With PBEsol, we obtain for Al₄Co₅Cr(110) surface in P4/mmm (6.0 Å film) a magnetic moment of 0.1 μB/atom.

Calculations on neutral Ge on the Si site in GeLa₂Ru₂Si in P4mm (24-atom cell, from the pure elements) with PBEsol yield a formation energy of 0.3 eV.

With PBEsol+DMFT, we obtain for BiCoS₂ in C2/m a computed band gap of 0.0 eV.

Calculations on Ru incorporated on the Rh sublattice in Heusler CuRh₂Sn (1 in 16) with SG4 yield a density of states within about 0.4 eV of the Fermi level of 0.593 states/eV per atom.

With PBEsol+DMFT, we obtain for Ag incorporated on the Mn sublattice (11-fold site) in GeMn₂ in P6₃/mmc (8.33% Ag) a largest lasting moment of a d shell in the paramagnet of 3.393 μB and a largest instantaneous moment of a d shell of 3.579 μB.

Calculations on a neutral vacancy on the P sublattice (4-fold site) in Ca₂P₃Pt₇Sc in I-4m2 (26-atom cell) with r2SCAN yield a density of states within about 0.4 eV of the Fermi level of 0.377 states/eV per atom.

With PBEsol, we obtain for Al substituting for Ga (next to 3 Pd, 2 Pt and 6 Ti) in Ti2PtPdGa2 in P-6m2 (1 in 12) a density of states within about 0.4 eV of the Fermi level of 0.670 states/eV per atom.

With HISS, we obtain for the (100) surface of YInO3 in Pnma (5.8 Å film) a computed smallest direct gap of 4.116 eV.

With HSE06, we obtain for CuLuSi(11-20) surface in P6₃/mmc (6.1 Å film) (remark: doubtful: it includes the strain energy of another functional's geometry) a surface energy of 1.8 J/m2.

With MACE-MPA-0 (machine-learned potential), we obtain for MnCo2Ni4Pt in Fmm2 a bulk modulus of 188 GPa.

Calculations on AsPRh₂Ti₂ in P-4m2 with DD-RSH-CAM yield a computed band gap of 1.5 eV.

With evGW0@r2SCAN, we obtain for a neutral C-on-S antisite in LiCNS in Pnma (32-atom cell) (remark: doubtful) a computed widest gap near the Fermi level of 4.166 eV.

With r2SCAN, we obtain for Cl substituting for N in w-BN in P63mc (1 in 36) a lattice constant a of 2.562 Å, a lattice constant c of 4.248 Å, a mean distance from the doped site to its 4 nearest neighbours of 1.852 Å and a change in volume per atom of 2.369 %.

Calculations on Cd incorporated on the vanadium sublattice in O₅TaV in Pnma (1 in 4) with HSE06 yield a lattice constant a of 12.28 Å, a lattice constant b of 5.582 Å, a lattice constant c of 7.031 Å, a mean distance from the doped site to its 4 nearest neighbours of 2.134 Å and a change in volume per atom of 4.999 %.

With BLYP, we obtain for a neutral Au vacancy (site 2 of 5) in Mg2Au9 in P-1 (33-atom cell, Mg-rich) (remark: doubtful: it includes the strain energy of another functional's geometry) a formation energy of -0.3 eV.

Calculations on a neutral vacancy on the Se sublattice (site 1 of 6) in MoSe₆TaW in Cm (27-atom cell) with r2SCAN yield a density of states within about 0.4 eV of the Fermi level of 0.382 states/eV per atom.

With HSE06, we obtain for Hf substituting for Zr in MgZr3N in Pm-3m (1 in 24) a substitution energy of 0.2 eV.

With HSE06, we obtain for PRbZn(11-20) surface in P6₃/mmc (8.1 Å film) an electron affinity of 1.9 eV.

Calculations on Ge₈SSe₂Te₅ in P1 with MS0 yield a computed widest gap near the Fermi level of 0.387 eV and a computed gap between filled and empty levels of 0.387 eV.

Calculations on a (010) film of TiIr (about 8 Å thick ({110} on the underlying tetragonal axes), with Pt for the outermost Ir) with r2SCAN yield a work function of 4.2 eV.

Calculations on CaSr₈ in I4/mmm with PET-OMat-S (machine-learned potential) yield a lowest optical phonon at the zone centre (negative if imaginary) of 57.73 cm⁻¹.

With PBEsol, we obtain for the (110) surface of MnIr2Al3 in P4/mmm (8.3 Å film) a magnetic moment of 0.4 μB/atom.

With r2SCAN, we obtain for Ge₂PdPtZr₂ in Pmc2₁ a density of states within about 0.4 eV of the Fermi level of 0.253 states/eV per atom and an energy of mixing from ZrPtGe and ZrPdGe in the Pnma structure of -5.158 meV/atom.

With BLYP, we obtain for MgPd₃Sc₂ in P4/mmm a computed band gap of 0.0 eV.